{"formula": "hcp Al", "case": "substitutional indium atom, 2.08% In", "xc": "DFT (r2SCAN)", "remark": "doubtful: the k-mesh, or the interpolation on it, may be too coarse", "length of lattice vector a [Å]": 2.825, "cell parameter along the c axis [Å]": 4.674, "average distance from the impurity site to the 12 nearest atoms [Å]": 2.903, "relative variation of the volume per atom [%]": 0.993}
{"formula": "Zr2GaBiTe2", "sg": "P-4m2", "xc": "DFT (PBEsol)", "length of lattice vector a [Å]": 3.992, "cell parameter along the c axis [Å]": 8.647}